Calculated properties

Crystal & Symmetry & System & Method & Remark & Result \\
\hline
amorphous SiO2 with 1.4 free OH per nm² & - & etch step (*O)SiF3 + HCl(g) → *OH + SiClF3(g) (HCl breaking the last Si-O back bond; once the site has reacted with 2 HF), at the Si that starts bonded to F at 1.56, F at 1.57, F at 1.58 and O at 1.59 Å, whose 1.59 Å bond breaks, 1.45 nm² cell & rev-vdW-DF2//r2SCAN+rVV10 & r2SCAN+rVV10 missed its lab check on barriers; one patch of a glass that a learned potential made; one site of one small amorphous model; the surface is metastable, as it has a lower form & energy barrier from the adsorbed reactants to the transition state 1.23 eV; ΔETS vs. isolated reactants 0.86 eV; energy barrier for the back reaction from the adsorbed product complex 0.77 eV; effective barrier (largest energy rise from an earlier to a later state along the pathway, including desorption) 1.23 eV \\
hydroxyl-terminated wurtzite ZnO(0001) with bridging OH at a surface density of 5.6 nm⁻² & - & Sn atom (in C8H21N2Sn; bonded to 2 N and C, and to 2 O of the surface) of the adsorbed product of the step O-H* + Sn(tBu)(NMe2)3 → O-Sn(tBu)(NMe2)2* + HNMe2, coverage 0.92 per nm² & r2SCAN+rVV10 & the slab has an unscreened polarization field; the product may have lower forms & r(Sn-N) 2.20 Å; r(Sn-C) 2.21 Å; min. Sn-O bond length (to surface) 1.98 Å; distance from Sn to the farthest surface O atom bonded to it 2.19 Å; vertical position with respect to the top non-H surface atom prior to adsorption 1.4 Å \\
one Ca atom on free-standing monolayer 1H-MoS2 with O in place of both S atoms of one column & - & - & HSE06+rVV10 on r2SCAN+rVV10 geometries & not checked against measurements; assumes that the spin changes freely & through-plane migration barrier across the sheet from the landing site 5.35 eV \\
amorphous In-Ga-Zn oxide (In:Ga:Zn = 2:1:1) & - & O atom (bonded to 2 In and 1 Ga; 2.84 Å from the defect) at an O vacancy with one H 2.1 Å away (charge -1; as H on metal; the missing O was bonded to 2 In and 1 Ga; the metals nearest to the vacant site are Ga at 1.5 Å, In at 1.7 Å, In at 2.3 Å, Ga at 3.8 Å and In at 3.9 Å) & r²SCAN & such values missed their lab check; a learned potential made the glass; metals trap two of the electrons, and in HSE06 such forms are almost never as stable as charge +1 & electric quadrupole coupling constant C_Q of the O-17 nucleus 5.60 MHz; asymmetry parameter of the nuclear quadrupole interaction 0.66 \\
amorphous In-Ga oxide (In:Ga = 1:1) & - & metal atom (of those within 4 Å) whose 1s level changes most at an O vacancy (charge +2) & r2SCAN ΔSCF & not checked against measurements; a learned potential made the glass; without the cell's charged background, about 0.2 eV higher per unit of positive charge; some sites include a lasting rearrangement of the glass & average Ga 2p chemical shift at 11 gallium sites from the mean gallium binding energy in the defect-free film 0.11 eV; Ga 2p XPS binding-energy shift from the element's average in the defect-free film (lowest of 11 sites occupied by Ga) -0.69 eV; Ga 2p BE shift vs. the defect-free film's Ga mean (highest of 11 sites occupied by Ga) 0.76 eV; mean Ga 2p core-level binding-energy shift over the 5 sites bonded to 4 O (relative to the Ga mean in the defect-free film) 0.43 eV; mean Ga 2p core-level binding-energy shift over the 6 sites bonded to 5 O (relative to the Ga mean in the defect-free film) -0.17 eV \\
cubic La2O3 & - & As incorporated on the La sublattice, on the 8a site with 6 O neighbours at a mean 2.45 Å, with the pure elements as reservoirs & HSE & a hybrid suits this metal reservoir poorly; not checked against measurements & formation energy with the Fermi level at midgap 6.45 eV; preferred defect charge q with the electron chemical potential at mid-gap 0.00 e; formation energy at the VBM for charge state +2 2.31 eV; formation energy at the VBM for charge state 0 6.45 eV \\
gaseous InMe(hfac) & - & name: (hexafluoroacetylacetonato)(methyl)indium & G0W0@ωB97X-D3(BJ)//ωB97X-D3(BJ) & not checked against measurements & binding energy of occupied level 7, counted from the highest, with levels of like energy grouped 14.2 eV; binding energy of occupied level 8, counted from the highest, with levels of like energy grouped 14.2 eV; binding energy of occupied level 9, counted from the highest, with levels of like energy grouped 14.2 eV; binding energy of occupied level 10, counted from the highest, with levels of like energy grouped 14.3 eV; binding energy of occupied level 11, counted from the highest, with levels of like energy grouped 15.0 eV; binding energy of occupied level 12, counted from the highest, with levels of like energy grouped 15.3 eV \\
amorphous In-Ga-Zn oxide (In:Ga:Zn = 4:1:1) & - & O atom (bonded to 2 In and 1 Ga; 2.73 Å from the defect) at an O vacancy with one H 3.5 Å away (charge -1; as H on metal; the missing O was bonded to 2 In and 1 Ga; the metals nearest to the vacant site are In at 1.7 Å, In at 1.8 Å, In at 2.1 Å, In at 3.0 Å and In at 3.6 Å) & LAK on r2SCAN geometries & such values missed their lab check; a learned potential made the glass; it may ionize in a larger cell; metals trap two of the electrons, and in HSE06 such forms are almost never as stable as charge +1 & electric quadrupole coupling constant C_Q of the O-17 nucleus -3.33 MHz \\
amorphous Si2N2O & - & reaction Si-N + CH3OH → Si-OCH3 + H-N of one molecule with one Si-N bond, lowest found in a search over such bonds & r2SCAN on r2SCAN+rVV10 geometries & barely checked against measurements; a learned potential made the glass; probably about 0.2 eV too low, to judge by coupled cluster on molecules; the attacked bond doesn't fully break & relative TS energy ΔETS (w.r.t. the gas-phase reactant and guest-free glass) 1.42 eV \\
Ge(001)-(2×1):Cl & - & reaction BH3(g) + Cl* → BH2* + HCl(g) (exchange with a surface group; the two bonds swap partners) at a surface Sn atom next to Ge, 2.56 nm² cell & HSE06-D3(BJ)//r2SCAN+rVV10 & not checked against measurements & precursor-state adsorption energy before reaction (negative = bound) -0.59 eV; energy of reaction between isolated reactants and isolated products 0.23 eV \\
amorphous indium zinc oxide with an atomic In:Zn ratio of 5:1 & - & Zn atom (bonded to 5 O; 3.37 Å from the defect) at an O vacancy holding one H (charge -1; as H on metal; the missing O was bonded to 4 In; nearest metals In at 1.7 Å, In at 2.4 Å, In at 2.4 Å, In at 2.8 Å and Zn at 3.4 Å) & r²SCAN & such values missed their lab check; a learned potential made the glass; metals trap two of the electrons, and in HSE06 such forms are almost never as stable as charge +1 & ⁶⁷Zn quadrupolar coupling constant C_Q -28.5 MHz; asymmetry parameter of the nuclear quadrupole interaction 0.76 \\
La on Si's site in a stack of amorphous HfO2 and amorphous SiO2 between TiN(001) electrodes with 1.7 more O per nm² & - & 3.5 Å from the electrode's outer plane at interface 2 (with the amorphous SiO2), in the amorphous SiO2, at a site bonded to 4 O, 8.6×10¹³ per cm² & LAK & one site in one model; the defect moves or rebonds away from this site; includes another atom's leaving its site & number of electrons donated to the metal gate by the defect, Bader partitioning -0.38; qB(La), the net Bader charge 2.24 e \\
cubic Y2O3 & Ia-3 & W migration by the interstitial mechanism, path: the lowest for long-range travel, charge +2 & r²SCAN & the supercell may bias an open shell's anisotropy; not checked against measurements & lowest slope of migration energy vs. tensile biaxial strain in the (001) plane among hop orientations -132 meV/%; dE_m/dε for in-plane biaxial strain, (001) plane (ε > 0 in tension, max. over orientations) 28 meV/%; lowest (signed) strain coefficient of the migration energy among orientations, under uniaxial tension along [110] -122 meV/%; highest change in migration barrier per unit tensile strain over all orientations, uniaxial stress along [110] 86 meV/% \\
4H-SiC (P63mc) with N on 0.781% of the Si sites (3.8×10²⁰ cm⁻³) & - & periodic array of neutral dopants, site beside 4 C (quasi-cubic), at the undoped r2SCAN lattice, third-lowest competing form, site symmetry 3m & r²SCAN & not checked against measurements & energy relative to the preferred form with site symmetry m 0.46 eV; mean nearest-neighbour distance of nitrogen 1.772 Å; shortest nearest-neighbour bond length at the nitrogen atom 1.695 Å; longest N nearest-neighbor bond length 1.797 Å; displacement Δr of N relative to the host lattice site 0.04 Å; supercell magnetic moment per dopant atom 0.79 Bohr magnetons \\
Co_i in amorphous MgAl2O4 & - & charge +2, Fermi level at mid-gap, mean over cells' lowest sites & HSE06 on r2SCAN geometries & not checked against measurements; a learned potential made the glass & solution energy (atomic Co reference) -2.92 eV \\
ordered Hf0.5Zr0.5O2 & No. 7 & Al incorporated on the Hf sublattice next to Ti incorporated on the Hf sublattice, polar orthorhombic phase, Hf and Zr in alternate (001) planes, charge -2, spin 1/2, about C1 symmetry, nucleus: O with 2 Zr at 2.09 to 2.22 Å, 1 Al at 2.10 Å and 1 Ti at 2.12 Å, 2.12 Å from the atom with the most spin & PBEsol on HSE06 geometries & the sign means little, as η is near 1 & ¹⁷O CQ 0.88 MHz \\